At the vdW-DF-cx level, Mn substituting for Cr in TiCr2 in Fd-3m (1 in 16) shows a mean density of states in a window of roughly ±0.4 eV centred on EF of 0.663 states/eV per atom.
At the r2SCAN level, an Al substitutional on Ge (AlGe) (site 3 of 3) in tin germanide SnGe3 in R-3m (x_Al = 16.7%) shows a mean density of states in a window of roughly ±0.4 eV centred on EF of 0.199 states/eV per atom.
According to HSE06, a neutral Mo-on-Ta antisite in TaW4Mo3 in Pmmm (32-atom cell) has a mean density of states in a window of roughly ±0.4 eV centred on EF of 0.341 states/eV per atom.
According to r²SCAN+rVV10, the Y-Mn-Pt compound YMnPt6 in P4/mmm has a mean density of states in a window of roughly ±0.4 eV centred on EF of 0.693 states/eV per atom, an electron spin polarization in an energy window around EF of 6.59 % and a maximum spin magnetic moment on a single atom of 4.211 Bohr magnetons.